First-principles data

crystal	symmetry	method	net moment [μB per atom]
U$_{2}$NiC$_{2}$	I4/mmm	r2SCAN meta-GGA	0.00
ThFe$_{3}$Al$_{2}$	Cmmm	r2SCAN meta-GGA	1.20